Calculated properties

* AgAlBe2MgTe5 (C2): r²SCAN+rVV10 G 22 GPa, Young's modulus E 59 GPa
* Os4ReZr5 (R-3m): r²SCAN calculated Eg 0.0 eV
* Nb6PtAl (Pm-3), (111) surface: r²SCAN work function φ 3.9 eV
* γ-CuI: r²SCAN volumetric mass density 5.79 g cm⁻³, E_hull (compound itself excluded from the hull) 22 meV atom⁻¹, crystal binding energy relative to isolated atoms 2.77 eV/atom [measured: density 5.6 g/cm³, cohesive energy 2.65 eV per atom]
* Sn3W2O9 (P213): r²SCAN calculated minimum direct band gap 3.69 eV
* NbO6Ta2Y (Cmcm): r²SCAN net magnetization 0.0 μ_B/atom
* ITe3Y4 (Cmmm): r²SCAN+rVV10 cell volume per atom 30 Å³/atom
* ordered Cd0.25Zn0.75Sb2 (P21), temperature: 600, bands: hse06, carriers: electrons, doping: 19: phonons at Γ and the response to a field (r²SCAN+rVV10) static dielectric constant used in AMSET 13.5, effective polar optical phonon energy ħω_po 17 meV
* Al2C2Ca (P-3m1): r²SCAN's harmonic phonons band-gap ZPR (fixed lattice, r2SCAN phonons) -130 meV, fixed-cell band-gap renormalisation at 300 K using r2SCAN phonons -146 meV
* Na2S3Sn2 (Cm): r²SCAN+rVV10 G 16 GPa, Young's modulus E 40 GPa
* MgS2 (Pa-3): HSE calculated minimum direct band gap 3.78 eV
* Al4CuTb12 (Im-3m): r²SCAN volumetric mass density 7.55 g cm⁻³, electronic density of states at the Fermi level N(EF) 1.023 per eV per atom
* MgAg2SiPo4 (I-4): r²SCAN volumetric mass density 6.63 g cm⁻³, E_hull (compound itself excluded from the hull) 90 meV atom⁻¹, crystal binding energy relative to isolated atoms 2.72 eV/atom
* ISbTe2Zn4 (I-42m), temperature: 900, bands: hse06, carriers: electrons, doping: 19: AMSET without the carriers' screening of phonons (r²SCAN's bands fitted to HSE06's, with spin-orbit coupling) fraction of electron scattering due to polar phonons in the pure crystal at 900 K 92 %, intrinsic electron–polar-phonon scattering rate at 900 K 111.6 per ps, electrical conductivity σ calculated with AMSET for 10¹⁹ cm⁻³ electron doping at 900 K 118 S/cm, AMSET-predicted Seebeck coefficient α at 900 K for 10¹⁹ cm⁻³ electron doping -199 μV/K
* ordered Sn0.5Ge0.5Te (Pmc21): r²SCAN calculated Eg 0.6 eV
* alpha1-Cr2O7P2: Boltzmann equation in r²SCAN+U relative contribution of phonon coherences to the lattice thermal conductivity at 300 K (BTE, r2SCAN+U) 34.24 %, r2SCAN+U BTE mode-averaged phonon linewidth normalized by frequency at 300 K 3.30 %
* CoMg15O16 (R-3m): r²SCAN+U, at 300 K with vibrations mean atomic volume at T = 300 K including lattice vibrations from r2SCAN with a Hubbard U correction 9.47 Å³/atom
* CuPSeTh (P3m1): r²SCAN net magnetization 0.0 μ_B/atom
* PaRu2Y2 (C2/c): r²SCAN Fermi-surface variation of the superconducting energy gap Δ calculated with r2SCAN 37 %, ξ_clean 9 nm, London magnetic penetration depth of the defect-free crystal from r2SCAN 148 nm, r2SCAN-calculated λ × mean-squared phonon energy 191 meV², logarithmic moment ω_log of the Eliashberg spectral function at the r2SCAN level 9.5 meV
* MgO2V (I41/amd): r²SCAN+U volumetric mass density 4.58 g cm⁻³, E_hull (compound itself excluded from the hull) 9 meV atom⁻¹
* CsCuPSeTe2 (P21/c): r²SCAN cell volume per atom 33 Å³/atom
* LuO4Sm (Cm): r²SCAN volumetric mass density 8.29 g cm⁻³, E_hull (compound itself excluded from the hull) 34 meV atom⁻¹
* ordered GeTe0.75S0.25 (R-3m), temperature: 600, bands: hse06, carriers: holes, doping: 19: strained cells' stresses (r²SCAN+rVV10) longitudinal elastic constant supplied to AMSET 53 GPa
* calcite-type VBO3 (R-3c): r²SCAN+U ΔHf -2.6 eV/atom